DFT results

When the (0 1 0) surface plane of barium gallium tin arsenide (Ba2GaSnAs) (space group P2_1/m, #11) (9.2 Å film) is calculated with hybrid DFT (HSE06), the calculated band gap is 0.34 eV.
When a neutral Pt vacancy in Sc3RuPt2 (space group P4/mmm) (24-atom cell) is calculated with DFT (r2SCAN), the mean outward shift of the defect site's first shell of neighbours is -0.018 Å and the largest shift of a host atom is 0.092 Å.
When La on the Y site (site 2 of 2) in hexagonal yttrium indium oxide (space group P6_3cm, #185) (1 in 6) is calculated with r2SCAN+D3(BJ), the substitution energy is 0.52 eV.
When Sn substituting for In in InAl3B2P6 (space group P1) (1 in 4) is calculated with DFT (r2SCAN), the lattice constant a is 3.692 Å, the lattice constant b is 6.160 Å, the lattice constant c is 9.732 Å, the mean distance from the doped site to its 4 nearest neighbours is 2.476 Å and the change in volume per atom is 0.035 %.